Simulation summary

We ran r2SCAN on PbCu2O4 in I41/a and found that its magnetization M is 0.0 μ_B/atom. When Ga$_{2}$SiTe$_{5}$ in P2$_{1}$, monoclinic is calculated with r2SCAN+rVV10, the magnetization M is 0.0 μ_B/atom. When La$_{2}$HfO$_{5}$ in Cmc2$_{1}$, orthorhombic is calculated with r2SCAN, the magnetization M is 0.0 μ_B/atom. When Cu2P2O7 in P21/m is calculated with r2SCAN+rVV10, the magnetization M is 0.0 μ_B/atom.